First-principles data

1. clean Ru(0001), bis(ethylcyclopentadienyl)ruthenium adsorbed on a full inhibitor layer of (tert-butyl)(dimethylamino)dimethylsilane (bound by SiMe2(tBu)(NMe2) → SiC8H20N* + ½ H2; 1.9 per nm²), less one molecule per cell,, 1.57 nm² cell: r2SCAN+rVV10 (remark: the inhibitors move aside, over an unknown barrier) shortest distance from the molecule's C to the surface's Ru 2.14 Å, shortest distance from the molecule's Ru to the surface's Ru 2.46 Å, height of the precursor's Ru above the undisturbed layer's top heavy atom -3.6 Å, net Bader charge of the adsorbed molecule -0.57 e